Ru7GaSi5P (space group P212121) was studied in r2SCAN meta-GGA, where its density equals 8.51 g/cm³ and its cohesive energy equals 5.86 eV/atom.